First-principles data

r²SCAN gives cadmium on the aluminum site in Fr2AlSb2 (space group #15) (1 out of 6) (remark: doubtful: the average over energy may be far from the value at the Fermi level itself, and can even change the other way) a density of states within about 0.4 eV of the Fermi energy of 0.829 states/eV per atom.

r2SCAN+D3(BJ) predicts that gallium on the tin site in SnPtS2Te2 (space group #156) (x_Ga = 11.1%) has a density of states within about 0.4 eV of the Fermi energy of 0.212 states/eV per atom.

rVV10 gives UCoGe (space group #62) a density of states within about 0.4 eV of the Fermi energy of 1.532 states/eV per atom, an electron spin polarization in an energy window around EF of 44.61 % and a highest spin magnetic moment among all atomic sites of 1.093 Bohr magnetons.

PBEsol predicts that C1b MnRhSb has a density of states within about 0.4 eV of the Fermi energy of 0.619 states/eV per atom, an electron spin polarization in an energy window around EF of 20.41 %, a highest spin magnetic moment among all atomic sites of 3.382 Bohr magnetons, a MAE per atom (> 0 for easy axis) of 0.000 meV per atom, a volumetric magnetocrystalline anisotropy Kmc (positive for easy axis, negative for easy plane) of 0.000 MJ/m³ and an orbital magnetic moment of the most magnetic element of 0.030 Bohr magnetons.

vdW-DF2 predicts that a neutral phosphorus-on-iron antisite in Ta4FeP (space group #124) (24-site supercell) has a density of states within about 0.4 eV of the Fermi energy of 0.759 states/eV per atom.

r²SCAN predicts that PdRhRu12 (space group #10) has a density of states within about 0.4 eV of the Fermi energy of 1.060 states/eV per atom and a mixing energy relative to PdRu6 and RhRu6 in the R-3m structure of 8.234 meV per atom.

LDA gives chlorine on the selenium site (6-fold site) in YSc6Se8 (space group #139) (1 out of 16) a density of states within about 0.4 eV of the Fermi energy of 0.472 states/eV per atom.

LDA gives VCu2Ni (space group #119) a density of states within about 0.4 eV of the Fermi energy of 1.089 states/eV per atom, an electron spin polarization in an energy window around EF of 12.64 % and a highest spin magnetic moment among all atomic sites of 0.620 Bohr magnetons.

LDA predicts that copper on the titanium site in ordered Zr0.5Ti0.5Te2 (space group #10) (1 out of 4) has a density of states within about 0.4 eV of the Fermi energy of 0.499 states/eV per atom.

N12 gives Y3PbC (space group #221) a density of states within about 0.4 eV of the Fermi energy of 0.440 states/eV per atom, a G_VRH of 64.27 GPa, an isotropic Young's modulus in the Voigt–Reuss–Hill (VRH) scheme of 152.9 GPa, a stiffness matrix element C11 of 181.8 GPa, a stiffness matrix element C12 of 32.25 GPa and a stiffness matrix element C44 of 58.07 GPa.

r²SCAN predicts that Ca6Cu2Au (space group #162) has a density of states within about 0.4 eV of the Fermi energy of 0.614 states/eV per atom.

PBEsol gives Zr2RuOsFe2Sn2 (space group #111) a density of states within about 0.4 eV of the Fermi energy of 0.365 states/eV per atom and a mixing energy relative to ZrRuFeSn and ZrOsFeSn in the P-43m structure of -0.524 meV per atom.